Calculated properties

When one Ar atom in amorphous WO3 (at one cell's lowest site, centred 3.15 Å from the nearest atom of the undisturbed glass, closest contact Ar to O 3.19 Å) is calculated with rev-vdW-DF2 on r2SCAN+rVV10 geometries (remark: not checked against measurements; a learned potential made the glass; its cells are open ones, with large voids), the solution energy (from the free gas, negative if bound) is -0.22 eV.
We ran RPBE on r2SCAN geometries on substitutional Ta on the Al site in ScAl (Pm-3m) (chemical-potential range limited by precipitation of the pure elements or by vacancies forming spontaneously, without other compounds as competing phases) (remark: not checked against measurements) and found that its solution energy (Sc-rich, Ta from bulk Ta) is -0.32 eV and its solution energy (Al-rich, Ta from bulk Ta) is 0.54 eV.
When substitutional Zn on the N site in NbN (niobium nitride) (P-6m2) is calculated with RPBE on r2SCAN geometries (remark: not checked against measurements), the solution energy (against bulk Zn and N2) is 7.84 eV.
We ran PBEsol on r2SCAN geometries on substitutional Pt on the Os site in OsAl (Pm-3m) (remark: not checked against measurements) and found that its solution energy (against bulk Pt and bulk Os) is -1.66 eV.
When vanadium at an interstitial site in WC (tungsten carbide) (P-6m2) is calculated with r2SCAN (remark: not checked against measurements), the solution energy (against bulk V) is 8.46 eV.
When sp²-bonded amorphous BN with a single Sb interstitial (in charge state -1, EF = (E_VBM + E_CBM)/2, averaged over the most favourable site per cell) is calculated with r2SCAN+rVV10 on r2SCAN geometries (remark: not checked against measurements; the glass is a bond-switching model; the guest binds to a flaw of the glass in some cells; an electronic state is unsure; the glass settled further in some cells), the solution energy (against bulk Sb) is 1.14 eV and the solution energy (against a free Sb atom) is -1.65 eV.
We ran HSE06 on r2SCAN geometries on an extra Rh atom in amorphous Zr2Al2O7 (charge 0, mean over cells' lowest sites) (remark: not checked against measurements; a learned potential made the glass) and found that its solution energy (against a free Rh atom) is -1.67 eV.
We ran PBEsol on r2SCAN geometries on substitutional K on the Si site in ZrSi2 (zirconium disilicide) (Cmcm) (lowest of the nonequivalent sites, elemental-reference or zero-vacancy-energy bounds for the rich limits, equilibrium with other compounds disregarded) (remark: not checked against measurements) and found that its solution energy (Zr-rich, K from bulk K) is 3.22 eV and its solution energy (Si-rich, K from bulk K) is 4.36 eV.